DFT results

breakdown of CCHCHCCHC* into CCHCHC* and CHC* on an Ru(0001) surface carrying a preadsorbed O layer of 9.8 atoms per nm², 1.02 nm² cell / optB88-vdW//rev-vdW-DF2 (remark: not checked against measurements) / reaction energy (each species adsorbed separately): 0.51 eV